We ran B3LYP-D4/C-PCM on the fourth transition state in the aqueous cleavage of the Si-N bond of Si(NH2)3-NHSiH3 (a cluster model of silicon nitride) by water (helped by NH4⁺) (3 further explicit waters, etchant at 1 mol/L, associative path; at this point: H transfer) and found that its r(Si–N_leaving) is 1.835 Å and its imaginary frequency (absolute value) is 1007 1/cm.
When the fourth transition state in the aqueous cleavage of the Si-N bond of Si(NH2)2(OH)-N(SiH3)2 (a cluster model of silicon nitride) by HF with H3O⁺ (3 further explicit waters, etchant at 1 mol/L, its parts already together, associative path; at this point: H transfer) is calculated with B3LYP-D4/C-PCM, the r(Si–N_leaving) is 1.809 Å and the imaginary frequency (absolute value) is 377 1/cm.
When the reactant complex of the gas-phase reaction Si(CH3)3(NHSi(CH3)3) + cyclo[OSiH2OSiH2] → Si(CH3)3(NHSiH2OSiH2OSi(CH3)3) (singlet; second reactant: a molecular model of a siloxane ring of two Si; surface modeled: silica) is calculated with ωB97X-D3(BJ), the r_Si–N (bond cleaved in the reaction) is 1.79 Å, the Mayer bond order of the reaction's scissile Si–N bond is 0.90, the r_Si–O (bond cleaved in the reaction) is 1.71 Å, the Mayer bond order of the reaction's scissile Si–O bond is 0.97, the Si-O bond distance (bond that forms during the reaction) is 3.43 Å and the Mayer bond order (MBO) of the Si–O bond created during the reaction is 0.00.
When the second transition state for Si–N bond breaking in aqueous silicon nitride etching by H2O with the aid of H3PO4 (cluster model Si(NHSiH3)F2-NHSiH3) (3 further explicit waters, etchant at 1 mol/L, associative path; at this point: 2 H transfers) is calculated with B3LYP-D4/C-PCM, the r(Si–N_leaving) is 1.732 Å and the imaginary frequency (absolute value) is 592 1/cm.
When the first intermediate in the aqueous cleavage of the Si-N bond of Si(CH3)(OH)2-NHSiH3 (a cluster model of SiCN) by HF with H3O⁺ (3 further explicit waters, etchant at 1 mol/L, its parts already together, associative path; at this point: adduct) is calculated with B3LYP-D4/C-PCM, the r(Si–N_leaving) is 2.030 Å, the Si-F bond length (entering group) is 1.736 Å and the new bond–leaving group bond angle is 173 deg.
When the eighth transition state in the aqueous cleavage of the Si-N bond of Si(NH2)3-NHSi(OH)3 (a cluster model of silicon nitride) by water (helped by H3PO4) (3 further explicit waters, etchant at 1 mol/L, associative path; at this point: H transfer) is calculated with B3LYP-D4/C-PCM, the r(Si–N_leaving) is 1.811 Å and the imaginary frequency (absolute value) is 996 1/cm.
We ran B3LYP-D4/C-PCM on the fourth transition state in the aqueous cleavage of the Si-N bond of Si(NH2)2(OH)-NHSiH3 (a cluster model of silicon nitride) by water (helped by NH4⁺) (3 further explicit waters, etchant at 1 mol/L, associative path; at this point: Si-N breaks) and found that its r(Si–N_leaving) is 2.499 Å and its imaginary frequency (absolute value) is 139 1/cm.
When the second transition state in the aqueous cleavage of the Si-N bond of Si(CH3)(NH2)2-NHSiH3 (a cluster model of SiCN) by acid hydrolysis with H3O⁺ (3 further explicit waters, etchant at 1 mol/L, associative path; at this point: H transfer) is calculated with B3LYP-D4/C-PCM, the r(Si–N_leaving) is 1.740 Å and the imaginary frequency (absolute value) is 372 1/cm.
We ran B3LYP-D4/C-PCM on the fourth intermediate in the aqueous cleavage of the Si-N bond of Si(NH2)3-NH2 (a cluster model of silicon nitride) by water (helped by acetic acid) (3 further explicit waters, etchant at 1 mol/L, associative path; at this point: adduct) and found that its r(Si–N_leaving) is 1.716 Å, its Si-O bond length (entering group) is 1.667 Å and its new bond–leaving group bond angle is 120 deg.
When the intermediate in the aqueous cleavage of the Si-N bond of Si(NHSiH3)3-NH2 (a cluster model of silicon nitride) by NH2OH (by its O) (3 further explicit waters, etchant at 1 mol/L, associative path; at this point: adduct) is calculated with B3LYP-D4/C-PCM, the r(Si–N_leaving) is 2.036 Å, the Si-O bond length (entering group) is 1.791 Å and the new bond–leaving group bond angle is 173 deg.
We ran ωB97X-D3(BJ) on the reactant complex of the gas-phase reaction Ru(cyclo[CHCHCHCHN])(EtCp) + Si(NH2)4 → Ru(EtCp)(NH2) + Si(NH2)3(cyclo[NCHCHCHCH]) (singlet; second reactant: a molecular model of an amino group; surface modeled: silicon nitride) and found that its Si-N bond distance (bond that forms during the reaction) is 4.19 Å and its Mayer bond order (MBO) of the Si–N bond created during the reaction is 0.00.
We ran B3LYP-D4/C-PCM on the second transition state for Si–N bond breaking in aqueous silicon nitride etching by H2O with the aid of H3PO4 (cluster model Si(NHSiH3)3-NH2) (3 further explicit waters, etchant at 1 mol/L, associative path; at this point: 2 H transfers) and found that its r(Si–N_leaving) is 2.032 Å and its imaginary frequency (absolute value) is 907 1/cm.
When the third intermediate in the aqueous cleavage of the Si-N bond of Si(NH2)2F-NHSiH3 (a cluster model of silicon nitride) by water (helped by H2SO4) (3 further explicit waters, etchant at 1 mol/L, its parts already together, associative path; at this point: adduct) is calculated with B3LYP-D4/C-PCM, the r(Si–N_leaving) is 1.759 Å.
We ran ωB97X-D3(BJ) on the gas-phase protolysis Si(CH3)3(N(CH3)2) + CH3OH → Si(CH3)3(OCH3) + HN(CH3)2 and found that its d(Si-N) for the reacting bond of reactant 1 is 1.74 Å, its first-reactant Mayer bond order for the Si–N bond that undergoes reaction is 1.07, its first reactant's Hirshfeld charge on silicon is 0.41 e, its H–O bond length (reacting bond, second reactant) is 0.96 Å and its Mayer bond order of the second reactant's reacting hydrogen–oxygen bond is 0.98.
We ran B3LYP-D4/C-PCM on the second TS of Si-N bond scission by the H2F3⁻ ion in aqueous solution (Si(OH)3-NH2 cluster model of silicon nitride) (3 further explicit waters, etchant at 1 mol/L, associative path; at this point: Si-N breaks) and found that its r(Si–N_leaving) is 2.752 Å and its imaginary frequency (absolute value) is 103 1/cm.
When the transition state of the gas-phase reaction Si(CH3)3(NHSi(CH3)3) + Si(CH3)(OSiH3)3 → Si(CH3)4 + Si(CH3)3(NHSi(OSiH3)3) (singlet path; second reactant: a molecular model of a methyl; surface modeled: a low-k organosilicate) is calculated with ωB97X-D3(BJ), the Si···N separation in the bond undergoing cleavage is 1.91 Å, the Mayer bond order for the Si-N bond being cleaved is 0.66, the Si···C separation in the bond undergoing cleavage is 2.42 Å, the Mayer bond order for the Si-C bond being cleaved is 0.39, the incipient Si–C bond distance is 2.24 Å and the Si–C Mayer bond order (forming bond) is 0.63.